First-principles data

formula; space group; method; result; observed
NiO24P6V3; P1, triclinic; r²SCAN+U; magnetic moment 0.03 μB per atom; -
bixbyite-type chromic oxide; -; r²SCAN+U; bulk elastic modulus 219 GPa; Cr2O3 (eskolaite, R-3c): bulk modulus = 234 GPa (single crystal, 298 K, adiabatic)